Calculations on H_i in a-InGaZnO4 (sample #8, 168 atoms) with r2SCAN + transition-state theory (remark: a learned potential made the glass; not checked against measurements) yield a ratio of the proton's diffusivity to the deuteron's (at 100 °C) of 2.7, a ratio of the proton's diffusivity to the deuteron's (at 200 °C) of 2.0, a ratio of the proton's diffusivity to the deuteron's (at 300 °C) of 1.8 and a ratio of the proton's diffusivity to the deuteron's (at 400 °C) of 1.7.